First-principles data

1. CsCuAl<sub>2</sub>Br<sub>8</sub> (space group P-3): r2SCAN+rVV10 nearest neighbours (Al–Br) 2.31 Å, nearest neighbours (Cu–Br) 2.67 Å, nearest neighbours (Cs–Br) 3.82 Å
2. CuScF<sub>5</sub> (space group C2/c): r2SCAN nearest neighbours (Cu–F) 1.87 Å, nearest neighbours (Sc–F) 2.00 Å
3. Ca2Pd15Ag2 (space group R-3m): r2SCAN nearest neighbours (Pd–Pd) 2.62 Å, nearest neighbours (Ag–Ag) 2.68 Å, nearest neighbours (Ca–Pd) 3.17 Å
4. CaReBr6 (space group R-3): r2SCAN+rVV10 nearest neighbours (Re–Br) 2.52 Å, nearest neighbours (Ca–Br) 2.90 Å
5. La<sub>3</sub>Co<sub>2</sub>Ge<sub>7</sub> (space group Cmmm): r2SCAN nearest neighbours (Co–Ge) 2.35 Å, nearest neighbours (La–Ge) 3.05 Å
6. YZr2Rh2 (space group I4/mmm): r2SCAN nearest neighbours (Rh–Rh) 2.54 Å, nearest neighbours (Zr–Rh) 2.66 Å, nearest neighbours (Y–Rh) 3.44 Å
7. Ca<sub>3</sub>Ni<sub>4</sub>Sn<sub>2</sub> (space group C2/m): r2SCAN nearest neighbours (Ni–Ni) 2.50 Å, nearest neighbours (Ni–Sn) 2.51 Å, nearest neighbours (Ca–Ni) 2.84 Å
8. Ca3GaSi3 (space group Imm2): r2SCAN nearest neighbours (Ga–Si) 2.40 Å, nearest neighbours (Si–Si) 2.41 Å, nearest neighbours (Ca–Si) 3.06 Å, nearest neighbours (Ca–Ga) 3.09 Å